| Crystal | Symmetry | Case | Theory | Remark | Result |
|---|---|---|---|---|---|
| Cd1 Hg1 Se2 | P-4m2 | Ga at an interstitial site (Ga_i) | a hydrogen-like model (on r²SCAN+rVV10's band mass) | a hydrogen-like estimate | E_C − E_D 0.00 eV; deepest defect level measured from the nearest band edge 0.03 eV |
| β-SiB3 | - | Bi substituting for Si (BiSi) | a hydrogen-like model (on r²SCAN's band mass) | a hydrogen-like estimate | E_C − E_D 0.05 eV; deepest defect level measured from the nearest band edge 0.05 eV |
| O2 Zr1 | Pca21 | interstitial O (O_i) | r²SCAN, against HSE06's band edges | - | E_C − E_D 4.63 eV; acceptor ionization energy ΔE_A from the valence band edge 2.16 eV; deepest defect level measured from the nearest band edge 2.16 eV |
| tetragonal DyNbO4 | - | H at an interstitial site (H_i) | r²SCAN, against HSE06's band edges | 4f levels left out | E_C − E_D 1.43 eV; deepest defect level measured from the nearest band edge 1.43 eV; acceptor ionization energy ΔE_A from the valence band edge 4.03 eV; E_f(H_i⁺) at the VBM referenced to H2(g) -1.81 eV |
| wurtzite InSb | P63mc | interstitial Ga | a hydrogen-like model (on r²SCAN+rVV10's band mass) | a hydrogen-like estimate | E_C − E_D 0.00 eV; deepest defect level measured from the nearest band edge 0.00 eV |
| BiS2 | C2/m | Ti on Bi's site | r²SCAN+rVV10, against HSE06's band edges | - | E_C − E_D 0.73 eV; acceptor ionization energy ΔE_A from the valence band edge 1.13 eV; deepest defect level measured from the nearest band edge 0.73 eV |
| MgZnSi2As4 | I-4 | Bi on Si's site | r²SCAN, against HSE06's band edges | - | E_C − E_D 0.97 eV; acceptor ionization energy ΔE_A from the valence band edge 1.36 eV; deepest defect level measured from the nearest band edge 0.84 eV |
| Ca7 N6 Sn1 | Ibam | Ni substituting for Sn (NiSn) | r²SCAN, against HSE06's band edges | - | E_C − E_D 1.28 eV; acceptor ionization energy ΔE_A from the valence band edge 1.60 eV; deepest defect level measured from the nearest band edge 0.80 eV |
| In4 Se4 Sn1 | Pa-3 | Pd at an interstitial site (Pd_i) | r²SCAN, against HSE06's band edges | - | E_C − E_D 0.99 eV; deepest defect level measured from the nearest band edge 0.63 eV |
| BaV8O21 | P-1 | Ru on V's site | r²SCAN, against HSE06's band edges | - | E_C − E_D 1.08 eV; acceptor ionization energy ΔE_A from the valence band edge 1.85 eV; deepest defect level measured from the nearest band edge 1.08 eV; defect-related photoluminescence (PL) peak energy 0.70 eV; classical energy barrier to non-radiative capture at the defect 0.19 eV |
| wurtzite GaN | - | Co substituting for Ga (CoGa) | r²SCAN, against HSE06's band edges | - | E_C − E_D 2.50 eV; acceptor ionization energy ΔE_A from the valence band edge 1.85 eV; deepest defect level measured from the nearest band edge 1.35 eV |
| c-Zr3N4 | I-43d | interstitial C | r²SCAN, against HSE06's band edges | - | E_C − E_D 0.27 eV; deepest defect level measured from the nearest band edge 0.76 eV |
| FeSi-type RuSi | P213 | interstitial Co | r²SCAN, against HSE06's band edges | - | E_C − E_D 0.30 eV; acceptor ionization energy ΔE_A from the valence band edge 0.57 eV; deepest defect level measured from the nearest band edge 0.30 eV |
| realgar (As4S4) | P21/c | Co at an interstitial site (Co_i) | r²SCAN+rVV10, against HSE06's band edges | - | E_C − E_D 1.46 eV; acceptor ionization energy ΔE_A from the valence band edge 2.11 eV; deepest defect level measured from the nearest band edge 1.08 eV |
| Bi2 O5 Zr1 | Pnma | N at an interstitial site (N_i) | r²SCAN, against HSE06's band edges | - | E_C − E_D 1.52 eV; acceptor ionization energy ΔE_A from the valence band edge 1.07 eV; deepest defect level measured from the nearest band edge 1.07 eV |
| alpha-Y2TiO5 | - | Ag at an interstitial site (Ag_i) | r²SCAN, against HSE06's band edges | - | E_C − E_D 1.21 eV; deepest defect level measured from the nearest band edge 1.21 eV; acceptor ionization energy ΔE_A from the valence band edge 3.97 eV |
| In4 O12 Sn3 | P-1 | H at an interstitial site (H_i) | a hydrogen-like model (on r²SCAN's band mass) | a hydrogen-like estimate | E_C − E_D 0.01 eV; deepest defect level measured from the nearest band edge 0.01 eV |
| Hg2ZnSe3 | Cc | interstitial Be | a hydrogen-like model (on r²SCAN+rVV10's band mass) | a hydrogen-like estimate | E_C − E_D 0.00 eV; deepest defect level measured from the nearest band edge 0.01 eV |
| beta-Si3N4 | P63/m | P on Si's site | r²SCAN, against HSE06's band edges | - | E_C − E_D 1.72 eV; acceptor ionization energy ΔE_A from the valence band edge 4.05 eV; deepest defect level measured from the nearest band edge 1.72 eV |
| Ge1 Si7 | P-43m | Co at an interstitial site (Co_i) | r²SCAN, against HSE06's band edges | - | E_C − E_D 0.13 eV; acceptor ionization energy ΔE_A from the valence band edge 0.87 eV; deepest defect level measured from the nearest band edge 0.13 eV |
| Cu2 Ga2 S1 Te3 | C2 | Fe substituting for Cu (FeCu) | r²SCAN+rVV10, against HSE06's band edges | - | E_C − E_D 0.89 eV; deepest defect level measured from the nearest band edge 0.59 eV; defect-related photoluminescence (PL) peak energy 0.77 eV; classical energy barrier to non-radiative capture at the defect 1.16 eV |
| Pb3TiO5 | P21 | interstitial H | r²SCAN, against HSE06's band edges | - | E_C − E_D 1.00 eV; deepest defect level measured from the nearest band edge 1.00 eV; acceptor ionization energy ΔE_A from the valence band edge 2.56 eV; E_f(H_i⁺) at the VBM referenced to H2(g) -1.16 eV |
| As4 Mg1 Sn2 Zn1 | I-4 | Rh substituting for Sn (RhSn) | r²SCAN+rVV10, against HSE06's band edges | - | E_C − E_D 0.64 eV; acceptor ionization energy ΔE_A from the valence band edge 0.68 eV; deepest defect level measured from the nearest band edge 0.34 eV; defect-related photoluminescence (PL) peak energy 0.48 eV; classical energy barrier to non-radiative capture at the defect 0.38 eV |
| La2 O4 | C2/m | Mg at an interstitial site (Mg_i) | r²SCAN, against HSE06's band edges | - | E_C − E_D 3.87 eV |